Calculated properties

r²SCAN+rVV10 run on SiMe3Cl adsorbed on hydroxylated α-Al2O3(0001), with 15.3 bridging OH per nm², molecular adsorption, coverage 0.73 nm⁻² finished: net Bader charge of the adsorbate = 0.01 e, VL shift upon adsorption = -0.15 eV
HSE06 run on an O vacancy holding one H in amorphous In2O3, mean over 3 sites with 4 In around the site, Fermi level at the conduction band minimum, against ½O2 and ½H2 (remark: a learned potential made the glass; not checked against measurements; some of its traps are shallow in r2SCAN, and may ionise in a larger cell) finished: defect formation energy E^f[X^q] for q = -1 = 5.01 eV
HSE06 on r²SCAN geometries run on InGaZnO₄ in a low-density amorphous state at 5.24 g/cm³, O atom (bonded to 2 In and 1 Zn; 3.27 Å from the defect) at an O vacancy holding one H (charge -1; as H on metal; the missing O was bonded to 2 Ga and 1 Zn; nearest metals Ga at 1.8 Å, Ga at 1.9 Å, Zn at 2.4 Å, Zn at 3.1 Å and Zn at 3.3 Å) (remark: such values missed their lab check; a learned potential made the glass; metals trap two of the electrons, and in HSE06 such forms are almost never as stable as charge +1) finished: ¹⁷O C_Q = 4.26 MHz
r²SCAN+rVV10 run on interstitial O at the coincidence interface of NiAl(110) with two sheets of graphene, most stable interstitial site, one solute atom per 1.04 nm², matched at 9:20 surface cells, rotated by 30°, graphene strained by 0.8% and -1.2% (remark: not checked against measurements; an idealized interface, with no sites tried inside the graphene) finished: energy change on segregation from an interstitial site in bulk NiAl (negative if energetically favourable) = -2.62 eV
rev-vdW-DF2 run on SiBr adsorbed on the Si-terminated (101̄1) surface of hexagonal MoSi₂ (remark: this method missed its lab check) finished: reaction energy to form it from the gases SiH₄, HBr and H₂ = -1.80 eV
PBEsol + Landauer transport run on Mn at the Σ5 (210)[001] symmetric tilt grain boundary in fcc Rh, substituting for Rh, 6.19 solute atoms per nm² (remark: the same calculation in r2SCAN missed its lab check on pure metals' clean boundaries; what a magnetic solute adds depends strongly on the functional; may not be converged) finished: specific resistance for spin-up electrons = 0.962 fΩ m², specific resistance of the spin-down channel = 1.17 fΩ m²
r2SCAN run on hafnium(III) nitride [Fm3̄m, no. 225], F bound to the N vacancy, F adjacent to 6 Hf (remark: rough, from a coarse k-mesh) finished: defect relaxation volume = 3.9 Å3
transition-state theory on r²SCAN+rVV10 run on a-Si₃N₄ with 4.3 NH₂/nm² and 4.3 NH/nm², reaction toluidine → C7H8N* + H* (by N-H scission, opening one of the surface's Si-N bonds; toluidine = p-toluidine), in-plane cell area 1.16 nm², pressure of the gas 10 Pa (remark: this method missed its lab check on sticking probabilities; its edge-sharing tetrahedra may be unusually reactive; one patch of a glass that a learned potential made; the slab has a lower form) finished: log10 of the site-normalised net rate (s⁻¹) at 150 °C, parallel reactions not considered = -10.2, log10 of the site-normalised net rate (s⁻¹) at 250 °C, parallel reactions not considered = -8.6, log10 of the site-normalised net rate (s⁻¹) at 350 °C, parallel reactions not considered = -7.5, log10 of the site-normalised net rate (s⁻¹) at 450 °C, parallel reactions not considered = -6.8
PBE0-D3(BJ)//ωB97X-D3(BJ) run on gas-phase ion-pair formation e⁻ + AuMe3(PMe3) → AuMe3⁻ + PMe3⁺ + e⁻ (remark: not checked against measurements) finished: thermodynamic energy threshold E_thr at 0 K = 8.29 eV
rev-vdW-DF2 run on dissociation of adsorbed Ru(CH₂CCH₂) into Ru* and CH₂CCH₂* on Ru(0001) (remark: this method missed its lab check) finished: intrinsic activation energy of the surface step, from the adsorbed reactant = 0.27 eV
DD-RSH-CAM run on 3C-carborundum, Mg_C (remark: this charge state isn't settled) finished: minimum Mg–C interatomic distance in charge state +4 = 2.13 Å, Mg off-site displacement, q = +4 = 1.31 Å, minimum Mg–C interatomic distance in charge state +3 = 2.14 Å, Mg off-site displacement, q = +3 = 1.29 Å, minimum Mg–C interatomic distance in charge state +1 = 2.14 Å, Mg off-site displacement, q = +1 = 1.27 Å
r²SCAN+rVV10//rev-vdW-DF2 run on CHCCHCHCCHO* dissociation into CHCCHCHC* and HCO* on W(110) (remark: not checked against measurements) finished: reaction energy with each species adsorbed separately = -0.55 eV